Computed values

At the DFT (r2SCAN) level, wadeite (K2ZrSi3O9) (remark: has imaginary modes) shows a minimum phonon frequency (negative if imaginary) of -26 1/cm and a phonon cut-off frequency ν_max of 1156 1/cm.

At the DFT (r2SCAN) level, Na6CoS4 (#186) shows a square root of the per-axis mean-square displacement (MSD) of Na at 298 K of 0.145 Å, a square root of the per-axis mean-square displacement (MSD) of Co at 298 K of 0.106 Å and a square root of the per-axis mean-square displacement (MSD) of S at 298 K of 0.117 Å.

At the PBEsol on HSE06 bands level, holes in CaSnO3 (R-3) (remark: The power factor isn't converged with the carriers' mesh of wavevectors; At their thermal speed the carriers would travel less than 0.5 nm between collisions, so transport in bands, which the calculation assumes, doesn't hold) shows a 300 K charge-carrier drift mobility parallel to the a-axis of 2.0 cm² V⁻¹ s⁻¹ and a carrier drift mobility in the c direction at 300 K of 1.2 cm² V⁻¹ s⁻¹.

According to r2SCAN + SOC, holes in AgCuCdSiS4 (I-4) (remark: The undoped crystal's own electrons and holes change the coefficient by 10 μV/K or more up to 10¹⁸ per cm³ at 900 K, and the second set's often at heavier doping and lower temperature too. Those values hang on the gap, and on giving electrons and holes the same relaxation time. r2SCAN usually makes a gap too narrow. HSE06 gives these bands a gap of 2.10 eV) has a thermoelectric power (TEP) at 600 K with doping of 1e+18 per cubic centimetre of 759 μV K⁻¹, a thermoelectric power (TEP) at 600 K with doping of 1e+19 per cubic centimetre of 561 μV K⁻¹, a thermoelectric power (TEP) at 600 K with doping of 1e+20 per cubic centimetre of 366 μV K⁻¹ and a thermoelectric power (TEP) at 600 K with doping of 1e+21 per cubic centimetre of 184 μV K⁻¹.